NaTi$_2$BrCl$_8$ [P2$_1$/m], temperature: 300 | Boltzmann equation in r2SCAN+U+rVV10 | average lattice thermal conductivity at room temperature (dispersion-corrected r2SCAN+U): 0.60 W m-1 K-1 | smallest principal value of the lattice thermal conductivity tensor at room temperature from the Boltzmann transport equation with r²SCAN+U: 0.50 W m-1 K-1 | κ$_{lat}$ anisotropy ratio (max/min) at room temperature from BTE calculations using r2SCAN with a Hubbard U correction: 1.54 | mean relative phonon linewidth at room temperature (BTE, r2SCAN+U): 6.56 % | κ$_C$/(κ$_P$ + κ$_C$) at room temperature (r2SCAN+U phonon BTE): 42.77 %
CrMoF6 [R-3], temperature: 300 | Boltzmann equation in r2SCAN+U+rVV10 (remark: without scattering by spins) | average lattice thermal conductivity at room temperature (dispersion-corrected r2SCAN+U): 12.5 W m-1 K-1 | smallest principal value of the lattice thermal conductivity tensor at room temperature from the Boltzmann transport equation with r²SCAN+U: 10.85 W m-1 K-1 | κ$_{lat}$ anisotropy ratio (max/min) at room temperature from BTE calculations using r2SCAN with a Hubbard U correction: 1.44